## BeCdSi2As4 (I-4), Au substituting for Cd, 1 in 4
AM05 results
remark: doubtful: it includes the strain energy of another functional's geometry
substitution energy: 0.67 eV

## VPt3S2Se6, sheet
HISS results
ionization energy: 6.31 eV

## Mn2CoAl (F-43m, #216), Hg_{Al} center, sublattice concentration 1/8
DFT-r2SCAN results
remark: doubtful: the run may have ended in a false, metastable or unconverged electronic or spin state
substitution energy: 1.98 eV

## ScAlO3 perovskite (Pnma), Hf substituting for Al, 1 in 8
DFT-r2SCAN results
remark: doubtful: differences from other cells or methods may come from unequal k-meshes, smearings or other settings
largest local spin magnetic moment μ_spin: 0.161 μB